Simulation summary

1. (100)-oriented orthorhombic Sn₂SSe surface (Pmn2₁, #31), 4.1 Å film: hybrid DFT (HSE06) E_vac − E_CBM 3.88 eV